Crystal, Symmetry, Case, Theory, Remark, Calculated band-gap energy [eV], experiment
(010) As4Ba3Mg2 surface, #12, 6.8 Å thin film, HSEsol, doubtful: the gap is so narrow that the bands may be crossed or inverted, 0.1, -
(100) vanadium sesquioxide surface, #12, 19.9 Å thin film, HSE06, -, 0.0, bulk V2O3 (phase not stated): band gap 0.66 eV (70 K)